DFT results

θ-Al2O3 (space group C2/m), N on O's site, charge 0, spin 1/2, on the O site with 3 Al at a mean 1.79 Å, about Cs symmetry, nucleus: Al with 3 O at 1.75 to 1.79 Å and 1 N at 1.82 Å, 1.82 Å from the atom with the most spin, mean of 2 alike by PBEsol on HSE06 geometries (remark: the isotropic part lacks core polarization) → ²⁷Al Fermi contact coupling A_iso -30.8 MHz, ²⁷Al anisotropic hyperfine constant b (A∥ = a + 2b) -0.91 MHz
aluminium nitride, Ge replacing N, charge +1, spin 1, about Cs symmetry, nucleus: Al with 3 N at 1.84 to 1.87 Å and 1 Ge at 2.32 Å, 2.32 Å from the atom with the most spin, mean of 2 alike by PBEsol on HSE06 geometries (remark: the isotropic part lacks core polarization) → ²⁷Al Fermi contact coupling A_iso 29.1 MHz, ²⁷Al anisotropic hyperfine constant b (A∥ = a + 2b) 7.53 MHz
monoclinic hafnium dioxide, interstitial H atom adjacent to Al replacing Hf, charge -1, spin 1/2, about C1 symmetry, nucleus: Al with 6 O at 1.87 to 2.13 Å, part of the defect, 4.24 Å from the atom with the most spin by r2SCAN on HSE06 geometries (remark: this charge is never the stable one; the isotropic part lacks core polarization) → ²⁷Al Fermi contact coupling A_iso 0.45 MHz, ²⁷Al anisotropic hyperfine constant b (A∥ = a + 2b) 0.10 MHz
quartz (silicon(IV) oxide) (space group P3221), F replacing O adjacent to Al replacing Si, charge +1, spin 1/2, about C1 symmetry, nucleus: Al with 3 O at 1.65 to 1.72 Å and 1 F at 1.81 Å, part of the defect, 1.72 Å from the atom with the most spin by PBEsol on HSE06 geometries (remark: HSE06, which gave the structure, may spread the hole too far; the isotropic part lacks core polarization) → ²⁷Al Fermi contact coupling A_iso -21.0 MHz, ²⁷Al anisotropic hyperfine constant b (A∥ = a + 2b) 0.46 MHz
zinc monoxide, vacancy on the Zn sublattice adjacent to Al replacing Zn, charge 0, spin 1/2, about C1 symmetry, nucleus: Al with 4 O at 1.73 to 1.80 Å, part of the defect, 5.26 Å from the atom with the most spin by DD-PBE0 on HSE06 geometries (remark: the isotropic part lacks core polarization) → ²⁷Al Fermi contact coupling A_iso -0.17 MHz, ²⁷Al anisotropic hyperfine constant b (A∥ = a + 2b) 0.13 MHz